Simulation summary

short-circuited Cu(111)/Pca2_1-HfO2(001)/Cu(111) heterostructure, 8 cation layers thick, fcc Cu strained to match the film, abrupt interfaces, single domain, polarization referenced to cubic fluorite | PBEsol on r²SCAN+rVV10 geometries (remark: the same calculation in HSE06 missed its lab check; the electrode is strained by up to 5.3%) | hole injection barrier at the electrode to which the polarization points: 1.74 eV
CoAl(110)/FE-HfO2(001) (Pca2_1)/CoAl(110) junction at zero bias (short circuit), tFE = 8 cation layers, CoAl (CsCl type) strained to the FE, abrupt interfaces, single domain, P referenced to Fm-3m fluorite | spin-polarized r²SCAN+rVV10 on geometries relaxed without spin (remark: the same calculation in HSE06 missed its lab check; the electrode is strained by up to 7.3%) | hole injection barrier at the electrode to which the polarization points: 2.06 eV
a shorted capacitor of polar (Pca21) Hf0.5Zr0.5O2 (001) between B-ended TiB2(0001) electrodes, 8 cation planes thick, ordered alloy, AlB2-type TiB2 strained to fit the film, abrupt single-domain model, polarization counted from cubic fluorite | TASK on r²SCAN+rVV10 geometries (remark: the same calculation in HSE06 missed its lab check) | hole injection barrier at the electrode to which the polarization points: 1.93 eV